Computed values

crystal, system, theory, remark, piezoelectric constant e33 [C/m²], piezoelectric constant e31 [C/m²], piezoelectric constant e32 [C/m²], piezoelectric constant e15 [C/m²], piezoelectric constant e24 [C/m²]
polar orthorhombic (Pca21) ZrO2 with Ti on 12.5% of the cation sites, "(111) film with εxx = εyy = +2% in the film plane, one quasirandom Zr28Ti4O64 supercell, monodomain, index 1 for the long axis, index 3 for the polarization direction relative to fluorite", r²SCAN+rVV10, not checked against measurements; the polar phase is strongly distorted, -2.94, -4.20, -3.24, -0.50, 0.76